{"formula": "AlN", "case": "nitrogen self-interstitial next to gallium substituting for aluminum, charge +3, atom: Ga with 3 N at 1.86 to 1.87 Å, part of the defect", "xc": "r²SCAN ΔSCF", "remark": "such values missed their lab check, which had only other elements", "Ga 2p core-level shift with respect to Ga_Al in the 0 charge state [eV]": 2.33, "initial-state Ga 2p binding-energy shift with respect to the Ga_Al defect with charge 0 [eV]": 2.42, "final-state relaxation contribution to the Ga 2p BE shift (reference: Ga on the Al sublattice at charge 0) [eV]": -0.09}